First-principles data

Q: What does TASK give for a Ga dangling bond with two As and one O back-bond near the Al2O3/Ga-terminated GaAs(001) interface (in GaAs, 0.5 Å from the lower cation-terminated GaAs(001)/Al2O3 interface (no. 2)) (remark: one site in one model; shallow levels aren't counted)?
A: The stable charge with the Fermi level at the VBM of GaAs is 1 e and the stable charge with the Fermi level at the CBM of GaAs is -1 e.

Task: estimate the DFT-HSE06 result for a Ga dangling bond (backed by three As) near the interface of HfO2 on GaAs(110) (0.9 Å into the GaAs from interface 1, the upper (110) face of GaAs against HfO2) (remark: one site in one model; shallow levels aren't counted).
Answer: stable charge with the Fermi level at the VBM of GaAs 1 e and stable charge with the Fermi level at the CBM of GaAs -1 e

Q: What does DFT-HSE06 give for an interface-adjacent H interstitial at the coherent Al0.25Ga0.75As/GaAs(001) heterointerface (5.6 Å into the Al0.25Ga0.75As from interface 1, bonded to 1 As + 1 Ga at charge +1, bonded to 1 Al at charge -1) (remark: one site in one model; shallow levels aren't counted)?
A: The stable charge with the Fermi level at the VBM of GaAs is 1 e and the stable charge with the Fermi level at the CBM of GaAs is -1 e.